Simulation summary

Compound & Space group & System & Theory & Result \\
\hline
tetragonal Zn₂SiO₄ & I4̄2d & neutral native silicon interstitial, 28-atom cell, from the pure elements & r2SCAN+rVV10 & ΔE_f 4.54 eV \\
orthorhombic Cs₂HgS₂ & Pbam & - & PBE & calculated VBM–CBM gap 2.30 eV \\
zinc-blende BP & F-43m & (110) surface, 9.6 Å film & PBEsol+D3(BJ) & EA 5.19 eV \\
orthorhombic AlNbO₄ & Pbcn & - & r2SCAN+rVV10 & bulk modulus B_0 256 GPa \\
CuPt-type InAlP₂(112̄0) & - & 8.1 Å film & LAK & ionization potential 5.92 eV \\
rhombohedral Nb₂W₃Mo₂ & R3m & neutral tungsten antisite on the molybdenum site (next to 4 Nb and 4 W), 28-atom cell & PBEsol & average DOS within approximately ±0.4 eV of the Fermi level 0.465 states/eV per atom \\
orthorhombic HfTa₂Si₆(0 0 1) & C222 & 13.3 Å film & r²SCAN & surface energy σ 2.48 J m-2 \\
monoclinic IrRh₅(1 0 0) & C2/m & 19.9 Å film & RPBE & electron work function 4.92 eV \\